DFT results

- B2 RuAl in Pm-3m, Sc substituting for Ru, 1 in 16: OFR2 (remark: doubtful: it includes the strain energy of another functional's geometry) energy of substitution 0.37 eV
- Ca6As3O2 in I4/mmm, neutral As vacancy (8-fold site), 33-atom cell, from the pure elements: r2SCAN+SOC (remark: doubtful: it includes the strain energy of another functional's geometry) formation energy 1.30 eV